Computed values

## c-BN, S–vacancy defect pair (S_N–Va_B), charge +1, spin 1/2, about Cs symmetry, nucleus: B with 4 N at 1.55 to 1.58 Å, 1.55 Å from the atom with the most spin, mean of 2 alike
DD-PBE0 on HSE06 geometries results
remark: may be spin-contaminated
a_iso(¹¹B): -16.0 MHz
A_dip(¹¹B) (A∥ = A_iso + 2A_dip): 2.73 MHz
nuclear quadrupole coupling constant of ¹¹B: 0.32 MHz
atomic spin population (Voronoi partitioning): -0.003 electrons